Simulation summary

With PBEsol ΔSCF on r²SCAN+rVV10 geometries, we obtain for a surface Ru atom (bonded to 9 Ru, and to S of the adsorbate; 0.1 Å above the adsorbate-free surface's top heavy atom; one of 2 alike) beside intact adsorbed MeSH on bare Ru(0001) (coverage 0.99 per nm²) (remark: its lab check passed, but had no case like this; at best metastable, as a reacted form is lower) a Ru 3d5/2 core-level binding energy (CLBE, Fermi-level reference, aligned to one measured peak) of 279.77 eV and a ΔEB(Ru 3d5/2) relative to the substrate line of -0.22 eV.
With RPBE ΔSCF on r²SCAN+rVV10 geometries, we obtain for a surface Ru atom (bonded to H, 6 Al and 4 Ru; 0.1 Å above the adsorbate-free surface's top heavy atom; one of 2 alike) beside adsorbed atomic H on clean (110) surface of RuAl (coverage 1.00 per nm²) (remark: its lab check passed, but had no case like this; its calibration, in a metal, may not carry over) a Ru 3d5/2 core-level binding energy (CLBE, Fermi-level reference, aligned to one measured peak) of 278.66 eV.
With PBEsol ΔSCF on r²SCAN+rVV10 geometries, we obtain for a Ru atom (bonded to 4 O) of intact adsorbed RuO4 on clean (110) surface of molybdenum (coverage 0.89 per nm²) (remark: its lab check passed, but had no case like this; partly dissociated, with a bond stretched by over 18%; its calibration, in a metal, may not carry over; at best metastable, as a reacted form is lower; less sure for a transition metal in a compound) a Ru 3d5/2 core-level binding energy (CLBE, Fermi-level reference, aligned to one measured peak) of 280.74 eV.
With r²SCAN ΔSCF on r²SCAN+rVV10 geometries, we obtain for a Ru atom (in C5H5Ru; bonded to 5 C, and to 3 Si of the surface) of the adsorbed product of the step Si-H* + RuCp2 → Si-Ru(C5H5)* + CpH on H-covered Si(100)-p(2×1) with all dimers doubly occupied (one H per dimer Si) (coverage 0.85 per nm²) (remark: its lab check passed, but had no case like this; its calibration, in a metal, may not carry over; the product may have lower forms; less sure, as electrons probably drifted into a level that the hole pulls down; less sure for a transition metal in a compound) a Ru 3d5/2 binding energy (referenced to the vacuum level of the adsorbate-free surface, calibrated to one measured line) of 284.86 eV.